Crystal	Symmetry	Case	Theory	Remark	Isotropic ¹¹B hyperfine coupling a [MHz]	Axial ¹¹B hyperfine coupling b (A∥ = a + 2b) [MHz]	Quadrupole coupling eQVzz/h of ¹¹B [MHz]	Net spin on the atom (in its Voronoi cell) [electrons]
h-boron nitride	P6₃/mmc, No. 194	antisite nitrogen on the boron sublattice, at the measured lattice, charge -1, spin 1/2, about Cs symmetry, nucleus: B with 3 N at 1.44 to 1.46 Å, 4.45 Å from the atom with the most spin, mean of 2 alike	PBEsol on HSE06 geometries	a lower, rearranged state exists	2.14	0.40	3.36	0.003